When monoclinic iridium lead germanide Ir₄PbGe₃ [Pm, no. 6] is calculated with r²SCAN-L (remark: doubtful: it includes the strain energy of another functional's geometry), the IrGe–IrPb mixing energy (Pnma endmembers as reference) is 50.45 meV per atom.